DFT results

Crystal, Functional, Result
CH3CHCH2 on the Si/Ti-terminated C54 TiSi2(131) surface (a < b < c setting), rev-vdW-DF2, zero-point energy change on adsorption 0.04 eV; net Bader charge on the adsorbate -1.27 e; work function change on adsorption (one adsorbate per 1.11 nm²) -0.32 eV; highest harmonic wavenumber of the adsorbate 2995 cm-1
HCHO adsorbed on Al/Cu-terminated η2-CuAl (001) (b < c < a axis convention), rev-vdW-DF2, zero-point energy change on adsorption 0.08 eV; net Bader charge on the adsorbate -1.43 e; work function change on adsorption (one adsorbate per 1.23 nm²) 0.32 eV; highest harmonic wavenumber of the adsorbate 2920 cm-1